Al3Ni5 (Cmmm) (+3% biaxial strain parallel to (010)) was studied in r²SCAN, where its minimum optical phonon frequency ω_min at the Γ point (imaginary modes negative) equals 109.2 cm-1.
Within GGA-PBEsol, Mg2CoZn2Cu (C2/m) is found to have a minimum optical phonon frequency ω_min at the Γ point (imaginary modes negative) of 99.35 cm-1.
Within GGA-PBEsol, YScIn2N4 (P4mm) is found to have a minimum optical phonon frequency ω_min at the Γ point (imaginary modes negative) of 84.99 cm-1.
LaHBrI (R3m) (with the lattice vectors of LaFBrI) was studied in PET-MAD-S 1.6+D3(BJ) (machine-learned potential), where its minimum optical phonon frequency ω_min at the Γ point (imaginary modes negative) equals 74.90 cm-1.
Within GGA-PBEsol, CuRhMg4 (P4/mmm) is found to have a minimum optical phonon frequency ω_min at the Γ point (imaginary modes negative) of 70.18 cm-1, a phonon contribution to the basal-plane electrical resistivity at 300 K of 5.711 μΩ-cm, a ρph(300 K) along c of 6.525 μΩ-cm, an electron-phonon coupling strength λ of 0.183 and an electron MFP at 300 K of 22.91 nm.
Al2CuNiPt2 (R3m) was studied in r²SCAN, where its minimum optical phonon frequency ω_min at the Γ point (imaginary modes negative) equals 66.69 cm-1.
Within r²SCAN, Al3In2N5 (I-4m2) is found to have a minimum optical phonon frequency ω_min at the Γ point (imaginary modes negative) of 89.56 cm-1.
TaFeIrAl (F-43m) was studied in HSE, where its minimum optical phonon frequency ω_min at the Γ point (imaginary modes negative) equals 163.6 cm-1.
Within HSE, Sc6Mg2C (Fm-3m) is found to have a minimum optical phonon frequency ω_min at the Γ point (imaginary modes negative) of 42.79 cm-1.
Within r²SCAN, ZnCd3O4 (P-43m) is found to have a minimum optical phonon frequency ω_min at the Γ point (imaginary modes negative) of 75.02 cm-1, an average κL at 300 K of 10.36 W/(m K) and an average lattice thermal conductivity of the isotopically pure crystal at 300 K of 10.72 W/(m K).
InKO2 (P-3m1) was studied in GGA-PBEsol, where its minimum optical phonon frequency ω_min at the Γ point (imaginary modes negative) equals 76.38 cm-1, its direction-averaged optical dielectric constant equals 3.892, its average κL at 300 K equals 10.40 W/(m K), its lattice thermal conductivity perpendicular to the c axis at 300 K equals 12.26 W/(m K), its phonon thermal conductivity along the c-axis at 300 K equals 6.686 W/(m K) and its average lattice thermal conductivity of the isotopically pure crystal at 300 K equals 10.45 W/(m K).
Within GGA-PBEsol, WPd2 (Immm) is found to have a minimum optical phonon frequency ω_min at the Γ point (imaginary modes negative) of 122.0 cm-1, an electron-phonon coupling strength λ of 0.365 and an electron MFP at 300 K of 7.226 nm.
Within MACE-MPA-0 (machine-learned potential), Zn2SiO4 (zinc silicate) (Fd-3m) is found to have a minimum optical phonon frequency ω_min at the Γ point (imaginary modes negative) of 77.90 cm-1.
Mo2Ge (P4/nmm) (on the lattice of Ti2Ge) was studied in r²SCAN, where its minimum optical phonon frequency ω_min at the Γ point (imaginary modes negative) equals 100.1 cm-1.
SnLa2SrO6 (R-3) (uniaxially strained by -1.5% along [11-20]) was studied in GGA-PBEsol, where its minimum optical phonon frequency ω_min at the Γ point (imaginary modes negative) equals 111.2 cm-1, its direction-averaged optical dielectric constant equals 4.371 and its direction-averaged n(0) equals 2.091.
SnPb2STe2 (P3m1) (under 1.5 GPa) was studied in LDA, where its minimum optical phonon frequency ω_min at the Γ point (imaginary modes negative) equals 29.95 cm-1.